Compound & Space group & System & Theory & Result \\
\hline
tetragonal Zr2Pt2Al & #127 & - & r2SCAN & unscreened Drude plasma frequency ħω_p 4.34 eV; lowest unscreened intraband plasma energy over electric-field directions 3.04 eV; ħω of the lowest plasmon 15.86 eV; negative of the ratio of the real to the imaginary part of the permittivity at 633 nm 0.00; total solar absorptance of an opaque surface 41 %; T_lum (film thickness 10 nm) 23 % \\
tetragonal Sr2Mn3Bi2O2 & #139 & - & r2SCAN & magnetic moment 0.00 μ_B/atom \\
monoclinic La5Te5S2 & #12 & - & r2SCAN+rVV10 & La 5d electron count per atom (filled states) 1.9; La 4f electron count per atom (filled states) 0.2; lanthanum 4f band centre (filled states only, Fermi level at zero) -2.88 eV; Te 5s electron count per atom (filled states) 1.7; tellurium 5s band centre (filled states only, Fermi level at zero) -11.74 eV; Te 5p electron count per atom (filled states) 4.5 \\
trigonal BaZnOSe & #156 & - & r2SCAN & ΔEf -1.95 eV/atom \\
tetragonal Cu4AgZn5 & #123 & - & r2SCAN & absorptive part of the interband relative permittivity at 0.5 eV 52; absorptive part of the interband relative permittivity at 0.75 eV 14; absorptive part of the interband relative permittivity at 1 eV 4.5; absorptive part of the interband relative permittivity at 1.25 eV 2.0; absorptive part of the interband relative permittivity at 1.5 eV 1.1; absorptive part of the interband relative permittivity at 2 eV 0.39 \\
PbBeSiO4 & Cm & - & r2SCAN & me* along b 0.89 m0; electron effective mass along a direction 5° from the reciprocal axis c* 1.5 m0; electron effective mass along a direction 5° from [100] 4.7 m0 \\
KLu5S8 & C2/m & - & HSE06 & theoretical minimum vertical gap between the valence and conduction bands 3.08 eV; theoretical band gap including spin-orbit coupling 2.93 eV \\
CsPaI6 & R-3m & - & HSE06 & theoretical minimum vertical gap between the valence and conduction bands 2.22 eV; theoretical band gap including spin-orbit coupling 2.02 eV; theoretical min. direct gap (incl. SOC) 2.04 eV \\
triclinic C14H13N3O4S & #2 & - & HSE06 & theoretical minimum vertical gap between the valence and conduction bands 2.86 eV; theoretical band gap including spin-orbit coupling 2.80 eV \\
triclinic C12H12Br2N2Zn & #2 & - & r2SCAN+rVV10 & closest H–C contact distance 1.08 Å; closest N–C contact distance 1.34 Å; nearest-neighbour C–C distance 1.38 Å; closest N–Zn contact distance 2.02 Å; closest Zn–Br contact distance 2.36 Å \\
Gd2H2Br3Cl & P3m1 & - & r2SCAN+rVV10 & occupied Br 4p band center relative to the valence band maximum -1.91 eV; Cl 3p electron count per atom (filled states) 5.4; occupied Cl 3p band center relative to the valence band maximum -2.70 eV \\
trigonal Ir2Al2Si & #164 & - & r2SCAN & real part ε1 of the complex permittivity for 633 nm light -1.1; dielectric loss factor ε″ at 633 nm wavelength 6.4 \\
orthorhombic ScIrB4 & #55 & - & r2SCAN & ΔEf -0.63 eV/atom \\
rhombohedral gadolinium scandium oxide (GdScO3) & #167 & 155Gd Mössbauer spectrum & r2SCAN & Gd Mössbauer isomer shift with respect to a source in SmPd3 0.59 mm/s; quadrupolar coupling constant at the Gd nucleus 13.93 mm/s; Vzz(Gd) 31.7 ×10²¹ V/m²; ηQ(Gd) 0.00 \\
orthorhombic Y2Ni7Sn3 & #64 & - & r2SCAN & average volume per atom 15.8 Å3/atom \\
C18H18Bi2Br6S4 & P-1 & - & r2SCAN+rVV10 & electron effective mass parallel to the layers 1.0 m0; electron density-of-states effective mass 2.9 m0; effective DOS Nc (T = 300 K) 1.2e+20 cm⁻³; ΔE to next CB 0.10 eV; hole mass 3.4 m0; hole mass mh along the layers 2.3 m0 \\
tetragonal Sc3Pt4Zn & #123 & - & r2SCAN & nearest-neighbour Pt–Pt distance 2.74 Å; closest Pt–Zn contact distance 2.75 Å; closest Sc–Pt contact distance 2.78 Å \\
rhombohedral LaAg3S3 & #148 & - & r2SCAN & bulk/shear modulus ratio 2.72; vl 3.89 km/s; speed of sound (transverse waves) 1.93 km/s; average elastic wave velocity vm 2.17 km/s; Debye temp. 227 K; minimum phonon thermal conductivity 0.53 W m-1 K-1 \\
monoclinic C14H8Cl2N2O2 & #14 & - & r2SCAN+rVV10 & average electron effective mass 9.90 m0 \\
triclinic Na3EuTi2Nb2O12 & #1 & - & r2SCAN & Eu 5d electron count per atom (filled states) 1.1; occupied Eu 5d band center relative to the valence band maximum -2.89 eV; Eu 4f electron count per atom (filled states) 6.2; occupied Eu 4f band center relative to the valence band maximum -0.82 eV; Ti 3d electron count per atom (filled states) 1.9; occupied Ti 3d band center relative to the valence band maximum -3.12 eV \\
orthorhombic Fe2Cu2Al3 & #65 & - & r2SCAN & average Fe Bader charge -0.63 e; average Cu Bader charge -1.01 e; average Al Bader charge 1.10 e \\
Y5BiP4 & R-3m & - & r2SCAN & closest Y–P contact distance 2.80 Å; closest Y–Bi contact distance 3.15 Å \\
monoclinic Ba3Sb4O & #14 & - & r2SCAN+rVV10 & bulk/shear modulus ratio 2.19; vl 2.92 km/s; speed of sound (transverse waves) 1.56 km/s; average elastic wave velocity vm 1.74 km/s; Debye temp. 160 K; minimum phonon thermal conductivity 0.32 W m-1 K-1 \\
monoclinic FeTa2S6 & #8 & - & r2SCAN+rVV10 & ΔEf -0.95 eV/atom \\